Computed values

BiBa3O (Pm-3m) was studied in GGA-PBE, where its ρ_calc equals 6.46 g/cm3, its energy relative to competing phases equals 38 meV/atom, its atomisation energy per atom equals 3.75 eV atom⁻¹ and its density of states at the Fermi level equals 0.59 per eV per atom. Within GGA-PBE, Ac3Sn (Pm-3m) is found to have an E_form of -0.34 eV atom⁻¹. Within r²SCAN, Ir3Ga2Sn2 (I4/mmm) is found to have a cell volume per atom of 16.7 Å³ per atom. the oxygen-bridged dimer H3C–Si–O–Si(NH)–OH was studied in Quantum ESPRESSO (PBE, equivalent core), where its shift of the nitrogen 1s core level equals -0.96 eV and its Si(2p) core-electron binding energy shift at the right atom equals 2.04 eV.